Task: estimate the DFT (LDA) result for Co2Ni3Pt5Cu6 in P1 (remark: doubtful: it includes the strain energy of another functional's geometry).
Answer: E_form 0.0 eV atom⁻¹

Task: estimate the DFT-HSE06 result for TaP in I41md (remark: doubtful: it includes the strain energy of another functional's geometry).
Answer: E_form -1.1 eV atom⁻¹

Task: estimate the DFT-PBEsol result for MgAl2HfO6 in R3.
Answer: E_form -3.1 eV atom⁻¹

Task: estimate the DFT-HSE06 result for BaGaF5 in C2/c.
Answer: E_form -3.3 eV atom⁻¹

Task: estimate the MS-PBEl result for Ca6NiRhCu2 in Pm (remark: doubtful: it includes the strain energy of another functional's geometry).
Answer: E_form -0.1 eV atom⁻¹

Q: What does r2SCAN+rVV10 give for Hf2TiTe6 in P-31m (remark: doubtful: it includes the strain energy of another functional's geometry)?
A: The E_form is -0.9 eV atom⁻¹.

Task: estimate the BEEF-vdW result for Ni8CuRhAl10 in I4/mmm (remark: doubtful: it includes the strain energy of another functional's geometry).
Answer: E_form -0.7 eV atom⁻¹

Task: estimate the BEEF-vdW result for Mg3Tl4Al2 in C2/m (remark: doubtful: it includes the strain energy of another functional's geometry).
Answer: E_form 0.2 eV atom⁻¹

Task: estimate the DFT-PBEsol result for Cs2AgBiI4Br2 in I4/mmm.
Answer: E_form -1.1 eV atom⁻¹

Q: What does DFT-PBEsol give for Hf2ZrIrAu2Al3 in Amm2?
A: The E_form is -0.8 eV atom⁻¹.

Q: What does DFT-HSE06 give for CaPb3O2Po2 in Imma?
A: The E_form is -0.9 eV atom⁻¹.

Task: estimate the PET-OMat-S (machine-learned potential) result for CuPdCo8Ni in Cm.
Answer: E_form 0.1 eV atom⁻¹